Simulation summary

Crystal & Space group & Case & Method & Remark & Result \\
\hline
VN & No. 187 & Nb solute, rich limits from the elemental reference phases or the onset of spontaneous vacancy formation, neglecting secondary compound phases & RPBE on r2SCAN geometries & not checked against measurements & activation energy for interstitial diffusion at equilibrium under V-rich conditions, referenced to the most stable site 11.62 eV; activation energy for interstitial diffusion at equilibrium under N-rich conditions, referenced to the most stable site 13.57 eV \\
Ta$_2$N & No. 162 & Cd solute, rich limits from the elemental reference phases or the onset of spontaneous vacancy formation, neglecting secondary compound phases & RPBE on r2SCAN geometries & not checked against measurements & activation energy for interstitial diffusion at equilibrium under Ta-rich conditions, referenced to the most stable site 6.81 eV; activation energy for interstitial diffusion at equilibrium under N-rich conditions, referenced to the most stable site 7.99 eV \\
Ta$_4$N$_5$ & No. 87 & Ca solute, rich limits from the elemental reference phases or the onset of spontaneous vacancy formation, neglecting secondary compound phases & r2SCAN meta-GGA & not checked against measurements & activation energy for interstitial diffusion at equilibrium under Ta-rich conditions, referenced to the most stable site 5.04 eV; activation energy for interstitial diffusion at equilibrium under N-rich conditions, referenced to the most stable site 6.89 eV \\
Mo$_2$C & No. 60 & Ge solute, rich limits from the elemental reference phases or the onset of spontaneous vacancy formation, neglecting secondary compound phases & PBEsol on r2SCAN geometries & not checked against measurements & activation energy for interstitial diffusion at equilibrium under Mo-rich conditions, referenced to the most stable site 3.10 eV; activation energy for interstitial diffusion at equilibrium under C-rich conditions, referenced to the most stable site 3.40 eV \\
TaN & No. 187 & Mg solute, rich limits from the elemental reference phases or the onset of spontaneous vacancy formation, neglecting secondary compound phases & PBEsol on r2SCAN geometries & not checked against measurements & activation energy for interstitial diffusion at equilibrium under Ta-rich conditions, referenced to the most stable site 10.63 eV; activation energy for interstitial diffusion at equilibrium under N-rich conditions, referenced to the most stable site 13.30 eV \\
MoC & No. 187 & Ge solute, rich limits from the elemental reference phases or the onset of spontaneous vacancy formation, neglecting secondary compound phases & RPBE on r2SCAN geometries & not checked against measurements & activation energy for interstitial diffusion at equilibrium under Mo-rich conditions, referenced to the most stable site 5.08 eV; activation energy for interstitial diffusion at equilibrium under C-rich conditions, referenced to the most stable site 4.71 eV \\
NiSi$_2$ & No. 225 & Mo solute, rich limits from the elemental reference phases or the onset of spontaneous vacancy formation, neglecting secondary compound phases & r2SCAN meta-GGA & not checked against measurements; this route is in doubt & activation energy for interstitial diffusion at equilibrium under Ni-rich conditions, referenced to the most stable site 5.46 eV; activation energy for interstitial diffusion at equilibrium under Si-rich conditions, referenced to the most stable site 5.46 eV \\
ZrC & No. 225 & Re solute, rich limits from the elemental reference phases or the onset of spontaneous vacancy formation, neglecting secondary compound phases & PBEsol on r2SCAN geometries & not checked against measurements & activation energy for interstitial diffusion at equilibrium under Zr-rich conditions, referenced to the most stable site 7.28 eV; activation energy for interstitial diffusion at equilibrium under C-rich conditions, referenced to the most stable site 8.25 eV \\
TiC & No. 225 & Os solute, rich limits from the elemental reference phases or the onset of spontaneous vacancy formation, neglecting secondary compound phases & r2SCAN meta-GGA & not checked against measurements & activation energy for interstitial diffusion at equilibrium under Ti-rich conditions, referenced to the most stable site 7.95 eV; activation energy for interstitial diffusion at equilibrium under C-rich conditions, referenced to the most stable site 8.75 eV \\
Zr & No. 194 & Zn solute & optB86b-vdW on r2SCAN geometries & the same calculation in r2SCAN missed its lab check; this route is in doubt & equilibrium activation energy for diffusion by the interstitial mechanism, relative to its most stable site 2.14 eV \\
WC & No. 187 & Cr solute, rich limits from the elemental reference phases or the onset of spontaneous vacancy formation, neglecting secondary compound phases & r2SCAN meta-GGA & not checked against measurements & activation energy for interstitial diffusion at equilibrium under W-rich conditions, referenced to the most stable site 9.77 eV; activation energy for interstitial diffusion at equilibrium under C-rich conditions, referenced to the most stable site 10.23 eV \\
W$_2$C & No. 162 & Cd solute, rich limits from the elemental reference phases or the onset of spontaneous vacancy formation, neglecting secondary compound phases & optB86b-vdW on r2SCAN geometries & not checked against measurements & activation energy for interstitial diffusion at equilibrium under W-rich conditions, referenced to the most stable site 5.53 eV; activation energy for interstitial diffusion at equilibrium under C-rich conditions, referenced to the most stable site 5.61 eV \\
IrO$_2$ & No. 136 & Mg solute, rich limits from the elemental reference phases or the onset of spontaneous vacancy formation, neglecting secondary compound phases & r2SCAN meta-GGA & not checked against measurements; this route is in doubt & activation energy for interstitial diffusion at equilibrium under Ir-rich conditions, referenced to the most stable site 3.13 eV; activation energy for interstitial diffusion at equilibrium under O-rich conditions, referenced to the most stable site 5.98 eV \\
Ni$_3$Si & No. 221 & Cd solute, rich limits from the elemental reference phases or the onset of spontaneous vacancy formation, neglecting secondary compound phases & r2SCAN meta-GGA & not checked against measurements & activation energy for interstitial diffusion at equilibrium under Ni-rich conditions, referenced to the most stable site 6.42 eV; activation energy for interstitial diffusion at equilibrium under Si-rich conditions, referenced to the most stable site 5.83 eV \\